Calculated properties

LaYAl₂S₆ (R32) / GGA-PBEsol / calculated lowest direct band-gap energy E_dir 1.343 eV
monoclinic zirconia, (001) plane strained biaxially by +2% / GGA-PBEsol (remark: doubtful) / electron effective mass m* 1.49 m₀
ScTi₄TaGa₈ (C2/m), uniaxially strained by -3% along [001], zero transverse strain / LDA / electronic DOS in a window of about ±0.4 eV centered on the Fermi energy 0.662 states/eV per atom
Ba2SnTiO6 (P4/mmm) / SevenNet-0 (machine-learned potential) / average volume per atom 13.9 Å^3/atom
α-Ga4GeO8 (C2/m), +2% biaxial strain in the (010) plane / PBE+D3 / electron effective mass m* 0.25 m₀
ordered K₁.₅Li₁.₅P₀.₅As₀.₅ (R3m), (0001) in-plane biaxial strain of +1.6%, no out-of-plane cell relaxation / HSE06@PBE / calculated bandgap 1.68 eV
SnOS (P4/nmm) / LDA / average volume per atom 15.2 Å^3/atom
ordered Ge₀.₅Si₀.₅O₂ (P2₁2₁2), under 4 GPa pressure / r²SCAN / calculated lowest direct band-gap energy E_dir 3.805 eV